Calculated properties

* the aqueous reaction HF + In(OH)2(OGa(OH)2(H2O))(H2O) → GaF(OH)2(H2O) + In(OH)3(H2O), undissociated molecules at 1 mol/L in pure water, no explicit solvent: LC-ωPBE-D3(BJ)/SMD//B3LYP-D4 (remark: checked against only a few measurements; the continuum hydrates HF too weakly) reaction Gibbs energy Δ_rG at 25 °C -7.9 kJ mol⁻¹